Simulation summary

Ca2SnS4 [Pbam], (100) surface, 7.0 Å film by DFT-r2SCAN => CBM depth below vacuum 4.19 eV
BaAg2SnSeS2Te [P1] by SevenNet-l3i5+D3(BJ) (machine-learned potential) => BaAg2SnSe3Te–BaAg2SnS3Te mixing energy (P1 endmembers as reference) 3.176 meV/atom
ScInF4 [P-1], Ga substituting for Sc, 1 in 6 by MACE-MPA-0 (machine-learned potential) => substitution energy E_sub 5.32 eV
SrZnGa2Sn [Imm2], neutral Ga vacancy (5-fold site), 25-atom cell by DFT-PBEsol => density of states within about 0.4 eV of the Fermi energy 0.333 states/eV per atom
tetragonal GaIn3Cu2 [P-4m2], neutral In antisite on the Ga site (In_Ga), 24 atoms/cell by r²SCAN+D3(BJ)-ATM => density of states within about 0.4 eV of the Fermi energy 0.296 states/eV per atom
cubic TaTlF6 [Fm-3m] by SevenNet-l3i5 (machine-learned potential) => lowest zone-centre optic mode frequency (negative when imaginary) -31.17 cm-1
monoclinic BiMnCuSe3(010) [P21/m], 7.9 Å thick film by DFT-r2SCAN (remark: not the ground state) => E_surf 0.21 J/m^2
monoclinic ThPo2Br2 [C2/m] by DFT-PBEsol (remark: without LO-TO splitting) => highest Γ-point phonon frequency 165 cm-1